DFT results

trigonal BiMnPaO6 (P312) / r2SCAN+U / per-atom electron population of the occupied Pa(6d) states 1.6 / occupied Pa 6d band center relative to the valence band maximum -4.33 eV / per-atom electron population of the occupied Pa(5f) states 1.5 / occupied Pa 5f band center relative to the valence band maximum -3.04 eV / per-atom electron population of the occupied O(2p) states 4.8 / occupied O 2p band center relative to the valence band maximum -3.41 eV
Cu2Si (C2/m) / r2SCAN / Cu-3d N(EF) per eV per Cu atom 0.10 / Si-3p N(EF) per eV per Si atom 0.37
orthorhombic ScPtGaAl (Cmc2_1) / r2SCAN / absorptive part of the interband relative permittivity at 3 eV 13 / absorptive part of the interband relative permittivity at 5 eV 9.5
Zr2Ru3Sb2 (R3m), 99Ru Mössbauer spectrum / r2SCAN / average isomer shift relative to Ru metal -0.54 mm/s
tetragonal CrFeZn2 (P4mm) / r2SCAN / principal component of the electric field gradient at the chromium site -2.22 ×10²¹ V/m² / EFG asymmetry parameter η at the Cr site 0.00 / size of the Cr NMR quadrupolar coupling CQ 8.05 MHz / highest nuclear quadrupole resonance frequency of chromium 4.03 MHz / principal component of the electric field gradient at the iron site 3.14 ×10²¹ V/m² / EFG asymmetry parameter η at the Fe site 0.53
C11H9FN2O3 (P-1) / r2SCAN+rVV10 / hole eff. mass (a direction) 5.2 m₀
monoclinic BaCrWO6 (C2) / r2SCAN+U / average Ba Bader charge 1.72 e / average Cr Bader charge 2.08 e / average W Bader charge 3.18 e / average O Bader charge -1.16 e
NaBe2(BO3)F2 (C2) / r2SCAN / calculated electronic band gap 6.80 eV
orthorhombic KIn2Sn2Cl7 (Imm2) / r2SCAN+rVV10 / occupied Sn 5s band center relative to the valence band maximum -5.52 eV / per-atom electron population of the occupied Sn(5p) states 1.5 / per-atom electron population of the occupied Cl(3p) states 5.5 / occupied Cl 3p band center relative to the valence band maximum -3.47 eV
C28H34Cl4Cu2N4O2 (P1) / r2SCAN+rVV10 shifted to the HSE06 gap / RI (long-wavelength limit) 1.80 / ion-clamped dielectric constant 3.24 / RI at 589 nm 1.87 / long-wavelength Δn 0.403 / optical anisotropy Δn (589 nm) 0.508 / Abbe number Vd 12
triclinic LiNpSn2Cl8 (P-1) / r2SCAN+rVV10 / density of states effective mass for electrons 13 m₀ / conduction band effective density of states Nc at 300 K 1.1e+21 per cm³ / ΔE to next CB (same spin) 0.10 eV / energy offset to the CBM of the other spin channel 0.49 eV / valence-band hole effective mass 16 m₀ / hole DOS mass mdh 6.9 m₀
tetragonal Cs2Ag2Cl5 (P4/mmm) / r2SCAN+rVV10 / average Cs Bader charge 0.87 e / average Ag Bader charge 0.71 e / average Cl Bader charge -0.63 e